We ran B3LYP-D4/C-PCM with 12 explicit outer waters on [MoO₂(C₆H₄O₂)(C₆H₅O₂)(H₂O)]⁻ in aqueous solution (octahedral, singlet, ligand bound by 3 phenolic O, protonated at phenolic O; ligand, in any protonation state: catecholate) and found that its mean Mo–O(phenolic) bond length is 2.008 Å, its average Mo–O(oxo) bond length is 1.728 Å, its average Mo–Ow bond distance is 2.389 Å, its number of hydrogen bonds donated to outer-sphere water molecules is 2 and its number of hydrogen bonds accepted from outer-sphere water molecules is 6.